Formula	Symmetry	Case	Theory	Remark	ΘD (elastic) [K]	experimental value
AlGaN2	P3m1	-	GGA-PBE	-	727.2	-
Ba1 O1 S1 Sr1	R3m	-	GGA-PBE	-	250.9	-
Bi1 Ga1 O3	Imma	-	SevenNet-l3i5 (machine-learned potential)	-	367.1	-
Si-XII	-	-	LDA	doubtful	612.9	Si (Fd-3m): Debye temperature 640 K (bulk value)
GeSn3	P2/m	-	PET-OMAD-S (machine-learned potential)	-	193.5	-
Al1 In1 Sb2	R3m	-	GGA-PBE	-	227.9	-
Mg3P2	P-3m1	-	GGA-PBEsol	-	446.5	-
B4PAsSb2	P3m1	-	GGA-PBEsol	-	586.7	-
Ge1 Hf2 N4	I-42d	-	GGA-PBE	-	394.8	-
Ag1 Mg1	R-3m	-	SevenNet-0 (machine-learned potential)	-	215.8	-
Hg1 S2 Zn1	P63mc	-	LDA	-	222.1	-
As1 Ga4 P2 Sb1	Pmm2	-	GFN1-xTB (tight binding)	-	292.5	-
Al3 In2 P3 Sb2	Cm	-	PET-OMAD-S (machine-learned potential)	-	301.8	-
Hg2SSe	R3m	-	PBE+D3	doubtful	113.6	-
Al2 O6 Sr1 Ti1	P4/mmm	-	GGA-PBE	-	764.6	-
Hf1 Hg2 Se4	I-4	-	RPBE	-	123.5	-
Ge1 W1	P-6m2	-	r²SCAN	-	381.1	-
Cd1 Mg2 S4 Zn1	I-42m	-	GGA-PBE	-	305.1	-
Mo1 N2 Zr1	P-6m2	-	LDA	-	617.3	-
Co1 Cu1	R-3m	-	SevenNet-0 (machine-learned potential)	-	354.5	-
Al1 In2 Sb3	P3m1	-	r²SCAN	-	229.7	-
Au1 Ta1	P4/mmm	with the lattice vectors of AuCu	GGA-PBEsol	-	332.7	-
HfSe2	Pa-3	-	CHGNet 0.3.0+D3(BJ) (machine-learned potential)	-	213.1	-
L21 Ru2FeSn	-	-	GGA-PBEsol	-	408.8	-